Calculated properties

Formula	System	Method	Remark	Defect transition level (+3/0) above E_V of GaN [eV]
Ga vacancy near the interface of Al2O3 on GaN(0001)	4.2 Å into the GaN from interface 2 (N-face (000-1) GaN against Al2O3), site bonded to 4 N	HISS	one site in one model; the defect moves or rebonds away from this site; includes a wider rearrangement of the stack; not converged with the cell's size; the same calculation in HSE06 missed its lab check	1.29